Simulation summary

| Compound | Space group | System | Theory | Remark | Result |
|---|---|---|---|---|---|
| ordered InP0.5Sb0.5 | R-3m, #166 | - | DFT (PBEsol) | - | density of states within about 0.2 eV of the Fermi level 0.472 states/eV per atom; mean Fermi velocity 8.131 10⁵ m/s |
| HfTa2NbC4 | Cmmm, #65 | +3% uniaxial strain along [100] | r2SCAN+rVV10 | - | density of states within about 0.2 eV of the Fermi level 0.283 states/eV per atom; energy relative to the unstrained cell 14.75 meV/atom; uniaxial stress, positive in tension 13.84 GPa |
| WSiC2 | P6_3mc, #186 | -4.5% uniaxial strain along [0001], other dimensions held | LAK | - | density of states within about 0.2 eV of the Fermi level 0.422 states/eV per atom |
| NaGaS2 | P-6m2, #187 | - | PBE+D3(BJ) | - | density of states within about 0.2 eV of the Fermi level 0.622 states/eV per atom |
| CdHgBiCl | P3m1 | at 0.5 GPa | DFT (PBE) | - | density of states within about 0.2 eV of the Fermi level 0.261 states/eV per atom |
| HfC | P6_3/mmc, #194 | - | WC | - | density of states within about 0.2 eV of the Fermi level 0.088 states/eV per atom |
| Ta2Nb4C3 | P-3m1 | +0.75% uniaxial strain along [1-100] | LAK | doubtful | density of states within about 0.2 eV of the Fermi level 0.245 states/eV per atom |
| ZrCoH3 | Cmcm, #63 | - | PW91 | - | density of states within about 0.2 eV of the Fermi level 0.495 states/eV per atom |
| VPtS4 | P2/m, #10 | - | DFT (PBE) | - | density of states within about 0.2 eV of the Fermi level 0.416 states/eV per atom; spin polarisation near the Fermi level 76.03 %; largest spin moment on one atom 1.115 μB |
| Ta4CN3 | R-3m, #166 | at 5 GPa | DFT (PBEsol) | - | density of states within about 0.2 eV of the Fermi level 0.357 states/eV per atom |
| LaSi | Cmcm, #63 | on the lattice of YbSi | r2SCAN+D4 | - | density of states within about 0.2 eV of the Fermi level 0.704 states/eV per atom; mean Fermi velocity 3.782 10⁵ m/s |
| TiMoRu3Co3 | P4mm, #99 | - | vdW-DF2 | - | density of states within about 0.2 eV of the Fermi level 1.326 states/eV per atom |